At the r2SCAN+SOC level, ZrAg2In [Fm-3m] shows a density of states within about 0.2 eV of the Fermi level of 0.361 states/eV per atom and a mean Fermi velocity of 6.690 10⁵ m/s. At the r²SCAN level, CeAl2Ge2(10-11) surface [#164] (t_film = 9.7 Å) shows a density of states within about 0.2 eV of the Fermi level of 0.859 states/eV per atom, a spin polarisation near the Fermi level of 63.45 % and a largest spin moment on one atom of 1.043 μB. According to r²SCAN, CoCu2Al3 [#156] has a density of states within about 0.2 eV of the Fermi level of 0.415 states/eV per atom, a spin polarisation near the Fermi level of -20.74 % and a largest spin moment on one atom of 1.056 μB. According to r²SCAN, SrNi2Sb2(100) surface [#129] (t_film = 8.9 Å) has a density of states within about 0.2 eV of the Fermi level of 0.573 states/eV per atom. At the PBEsol level, Pd8Zn3P2(110) surface [#65] (t_film = 13.0 Å) shows a density of states within about 0.2 eV of the Fermi level of 0.295 states/eV per atom. According to PBEsol, CuAl5(110) surface [#47] (t_film = 4.5 Å) (remark: doubtful) has a density of states within about 0.2 eV of the Fermi level of 0.430 states/eV per atom. At the HSE03+SOC level, Pt4CuSn(100) surface [#12] (t_film = 4.4 Å) (remark: doubtful) shows a density of states within about 0.2 eV of the Fermi level of 0.755 states/eV per atom. According to HLE17, NbAlC(110) surface [#129] (t_film = 4.4 Å) (remark: doubtful) has a density of states within about 0.2 eV of the Fermi level of 0.457 states/eV per atom. At the PBEsol level, RuPtNi2Al2(110) surface [#99] (t_film = 5.9 Å) shows a density of states within about 0.2 eV of the Fermi level of 0.930 states/eV per atom. According to rMS-RPBEl, MgZrAg [P4/nmm] has a density of states within about 0.2 eV of the Fermi level of 0.357 states/eV per atom. At the vdW-DF3-opt2 level, La2PtPd2(001) surface [#71] (t_film = 12.1 Å) shows a density of states within about 0.2 eV of the Fermi level of 0.713 states/eV per atom. At the SOGGA level, Ni4Cu3Zn [#139] (remark: doubtful) shows a density of states within about 0.2 eV of the Fermi level of 1.255 states/eV per atom. According to r²SCAN, Pd2Ga2Al [#164] has a density of states within about 0.2 eV of the Fermi level of 0.222 states/eV per atom. According to MS1, VAu3(0001) surface [#194] (t_film = 9.2 Å) (remark: not the ground state) has a density of states within about 0.2 eV of the Fermi level of 0.757 states/eV per atom, a spin polarisation near the Fermi level of 49.60 % and a largest spin moment on one atom of 2.476 μB. At the HISS level, TiNi2CuAl2 [#38] shows a density of states within about 0.2 eV of the Fermi level of 0.439 states/eV per atom. At the PBEsol level, the (010) surface of Hf3Ti2In [Cmmm] (6.6 Å film) shows a density of states within about 0.2 eV of the Fermi level of 2.040 states/eV per atom. According to r²SCAN, V2Pt3Zn(110) surface [#123] (t_film = 7.7 Å) has a density of states within about 0.2 eV of the Fermi level of 0.900 states/eV per atom. According to PBEsol, the (100) surface of ScCoC2 [P4/nmm] (8.3 Å film) has a density of states within about 0.2 eV of the Fermi level of 0.341 states/eV per atom. According to r2SCAN+SOC, Sn4BiTe5 [#87] has a density of states within about 0.2 eV of the Fermi level of 0.264 states/eV per atom. At the PBEsol level, La2AgCu [#123] shows a density of states within about 0.2 eV of the Fermi level of 0.996 states/eV per atom, a mean Fermi velocity of 3.747 10⁵ m/s, a shear modulus (Hill average) of 16.90 GPa, a Young's modulus (Hill average) of 46.16 GPa, an elastic constant C11 of 76.51 GPa and an elastic constant C12 of 53.69 GPa. At the LDA level, the (100) surface of UNi2P2 [I4/mmm] (3.7 Å film) shows a density of states within about 0.2 eV of the Fermi level of 1.849 states/eV per atom, a spin polarisation near the Fermi level of 50.29 % and a largest spin moment on one atom of 1.850 μB. According to r²SCAN, LaRuIrGa2(100) surface [#119] (t_film = 8.7 Å) has a density of states within about 0.2 eV of the Fermi level of 0.680 states/eV per atom. According to LDA, YVGe(100) surface [#129] (t_film = 7.7 Å) has a density of states within about 0.2 eV of the Fermi level of 0.995 states/eV per atom and a largest spin moment on one atom of 0.000 μB. At the r2SCAN+rVV10+SOC level, Bi2SbGaTe6 [#6] shows a density of states within about 0.2 eV of the Fermi level of 0.075 states/eV per atom.